Crystal  Symmetry  Case  Theory  Remark  Result
4H-SiC  -  S replacing C next to interstitial N, 4H polytype, charge 0, spin 1/2, on the hexagonal site of C, about C1 symmetry, nucleus: N with 1 S at 1.59 Å and 2 Si at 1.71 to 1.73 Å, part of the defect, 3.07 Å from the atom with the most spin  HSE06  this charge is never the stable one  isotropic ¹⁴N hyperfine coupling a 0.55 MHz; axial ¹⁴N hyperfine coupling b (A∥ = a + 2b) 0.07 MHz; net spin on the atom (in its Voronoi cell) 0.001 electrons; net p spin on the atom (in its PAW sphere) -0.001 electrons
cluster of 6 Ni atoms on the clean rutile TiO2(110) surface  -  lowest total energy among the structures sampled, no cluster-surface reaction  r2SCAN+rVV10  this method missed its lab check; depends on the slab's thickness  binding energy per atom against isolated adatoms (positive if bound) 0.76 eV; energy to detach one atom as an isolated adatom 1.03 eV; energy per atom relative to the bulk metal 1.45 eV; binding energy per atom against free atoms (positive if bound) 3.40 eV; energy to split into adsorbed clusters of 4 and 2 atoms 1.64 eV; energy to split into adsorbed clusters of 3 and 3 atoms 1.67 eV
theta-Al2O3  -  vacancy on the O sublattice next to a vacancy on the O sublattice, charge -1, spin 1/2, on the O site with 3 Al at a mean 1.83 Å and the O site with 3 Al at a mean 1.79 Å, about C1 symmetry, nucleus: O with 4 Al at 1.79 to 2.07 Å, 2.07 Å from the atom with the most spin  PBEsol on HSE06 geometries  -  isotropic ¹⁷O hyperfine coupling a -24.8 MHz; axial ¹⁷O hyperfine coupling b (A∥ = a + 2b) -4.29 MHz; quadrupole coupling eQVzz/h of ¹⁷O -1.56 MHz; net spin on the atom (in its Voronoi cell) 0.031 electrons
AlGa7As8  F-43m  Ta replacing Al, chemically ordered alloy  HSE06  spin-orbit coupling matters here, and is left out; less sure for a partly filled d or f shell; a charge may not be stable  transition level above valence band (+2/+1) 0.16 eV; transition level below conduction band (+2/+1) 1.32 eV
water-induced Ge–Si bond scission in aqueous Ge(SiH3)(OH)F-SiH3 (a molecular model of SiGe)  -  3 additional explicit water molecules, pure water, associative mechanism  ωB97M-V/SMD//B3LYP-D4  this method missed its lab check; the change with temperature is unreliable; ωB97M-V's barriers for Ge and SiGe are far above those from measured etch rates  Gibbs energy barrier at 80 °C (largest rise from the reactants or any minimum reached first) 167.7 kJ/mol; log10 of the Eyring rate per bond in s⁻¹ (80 °C, in pure water) -11.9; Gibbs energy barrier at 160 °C (largest rise from the reactants or any minimum reached first) 181.5 kJ/mol; log10 of the Eyring rate per bond in s⁻¹ (160 °C, in pure water) -8.9
wurtzite AlN  -  Mg replacing Al next to Ti replacing Al, lowest formation energy configuration for each q  r2SCAN  not checked against measurements  lowest principal value of the elastic dipole (positive if it expands the crystal) (charge 0) 6.2 eV; middle principal value of the elastic dipole (positive if it expands the crystal) (charge 0) 11.5 eV; highest principal value of the elastic dipole (positive if it expands the crystal) (charge 0) 11.5 eV
zincblende SiGe  F-43m  interstitial Mn, an ordered alloy, charge +1, spin 2, about C3v symmetry, nucleus: Ge with 4 Si at 2.39 to 2.47 Å and 1 Mn at 2.83 Å, 2.83 Å from the atom with the most spin, mean of 3 alike  PBEsol on HSE06 geometries  -  net spin on the atom (in its Voronoi cell) 0.006 electrons
interfacial As dangling bond backed by three Ga, with F added, in HfO2/GaAs(110)  -  0.9 Å below interface 1 on the GaAs side, top HfO2/GaAs(110) interface  HSE06  one site in one model; the passivant also bonds to other atoms  net spin moment (charge state 0) 0.00 μB; length of the F atom's shortest bond, to As (charge state 0) 1.875 Å; intrinsic atomic orbital (IAO) charge of the F atom (charge state 0) -0.47 e
SiO2 on Si3N4  -  Si atom (bonded to 3 N at 1.70 to 1.71 Å and 1 Sb at 2.62 Å; bonded to the added Sb; 4.7 Å into the amorphous Si3N4 from the other interface) at a Si dangling bond (backed by three N) with Sb in place of the Si (charge -2; 6.5 Å into the amorphous Si3N4 from the interface) in a stack  HSE06 ΔSCF  atoms' shifts narrowly missed their lab check; one small model of the interface; the defect has rebonded away from its first site; the frozen core made Si's shifts 12% too large in test molecules  core-level Si 2p binding-energy shift (relative to the mean line inside the amorphous Si3N4 without the defect) -2.44 eV
[Mo(C6H5O7)(H2O)3] in aqueous solution  -  octahedral, quartet, ligand bound by 1 alcohol O and 2 carboxyl O, protonated at carboxyl O; ligand, in any protonation state: citrate  ωB97M-V/SMD//B3LYP-D4 with no outer waters  -  intrinsic atomic orbital charge on Mo 1.46 e; intrinsic atomic orbital charge on the citrate ligand -2.00 e; mean intrinsic atomic orbital charge per water ligand 0.18 e; intrinsic atomic orbital charge on the most positive H 0.445 e; spin population on Mo 2.83
sphalerite (ZnS)  -  As replacing Zn  DD-RSH-CAM  -  transition level above valence band (+1/0) 2.43 eV; transition level below conduction band (+1/0) 1.66 eV; transition level above valence band (0/-1) 3.15 eV; transition level below conduction band (0/-1) 0.94 eV
VN  P-6m2  Ag migration by the vacancy mechanism, on N's site, paired with a vacancy of N  optB86b-vdW on r2SCAN geometries  not checked against measurements; an upper bound; activation energies built on it missed their lab check  migration barrier (within the (001) plane) 3.27 eV; upper bound on the migration barrier (in all three dimensions) 3.83 eV; top of the highest hop in which the guest moves (above the lowest guest-vacancy pair) 1.39 eV
adsorbate-free Si(100) with buckled Si-Si dimers in a p(2×2) arrangement  -  reacted SiH2(NEt2)2 (split into C4H12NSi (on Si) and C4H10N (on Si)), coverage 0.42 × 10¹⁴ cm⁻²  r2SCAN on r2SCAN+rVV10 geometries  other products may be lower  shift of the vacuum level by the adsorbate (relative to the adsorbate-free surface) -0.80 eV
reaction Zr(cyclo[CCHCHCHCH])(Cp)* → Zr(Cp)* + cyclo[CCHCHCHCH]* on Si-terminated ZrSi2(021) (axes c < a < b)  -  -  harmonic transition-state theory on RPBE//rev-vdW-DF2  -  log10 of the forward rate constant in s⁻¹ (200 °C) -5.6; log10 of the forward rate constant in s⁻¹ (300 °C) -2.3; log10 of the forward rate constant in s⁻¹ (400 °C) 0.0; log10 of the backward rate constant in s⁻¹ (300 °C, per site at unit coverages) 1.4
borosilicate glass with four B to 15 Si (modelled as Si30B8O72)  -  one He atom, at one cell's lowest site, centred 3.21 Å from the nearest atom of the undisturbed glass, closest contact He to O 3.21 Å  r2SCAN+rVV10  not checked against measurements; the glass is a bond-switching model  solution energy (from the free gas, negative if bound) -0.04 eV; zero-point correction to the solution energy 0.01 eV
F-covered amorphous HfO2 (6.7 F atoms/nm²)  -  etch step *HfF5 + HF(g) → *HfF5-F + H (on 1 O) (HF splitting its H-F bond), at a site where one Hf atom starts bonded to F at 1.89, F at 2.06, F at 2.09, F at 2.15, F at 2.16, O at 1.96 Å, 1.19 nm² cell  RPBE//r2SCAN+rVV10  not checked against measurements; one patch of a glass that a learned potential made; one site of one small amorphous model; the surface is metastable, as it has a lower form  adsorption energy before reaction (negative if bound) -0.16 eV; reaction energy (from the separated reactants to the product) -0.18 eV